Computed values

- amorphous InGaZnO4 cooled from the melt at 270 K/ps, In atom (bonded to 6 O; 3.34 Å from the defect) at an O vacancy (charge 0; the missing O was bonded to 1 In and 2 Ga; nearest metals Ga at 1.4 Å, Ga at 1.5 Å, In at 2.3 Å, In at 3.3 Å and In at 3.7 Å): LAK on r2SCAN geometries (remark: such values missed their lab check, which had only other elements; a learned potential made the glass; includes a lasting rearrangement of the glass) ¹¹⁵In quadrupolar coupling constant C_Q 211 MHz